Formula  Case  Theory  Remark  Result
the gas-phase dissociative ionization e⁻ + GaClI → GaCl⁺ + I + 2 e⁻  -  PBE0-D3(BJ)//ωB97X-D3(BJ)  not checked against measurements  thermodynamic threshold energy at 0 K 10.85 eV
amorphous Al2O3 surface with F at an areal density of 7.2 atoms/nm²  surface Al atom (bonded to F and 3 O; 1.6 Å below the adsorbate-free surface's top heavy atom) beside intact adsorbed HBr, adsorbate coverage of 0.90 per nm²  r2SCAN on r2SCAN+rVV10 geometries  one small patch, and a learned potential made the glass; the surface is metastable, as it has a lower form; a bond of the surface opens  ground-state q_Bader(Al) 2.49 e; q_Bader(Al) with the core hole (hole charge included) 2.96 e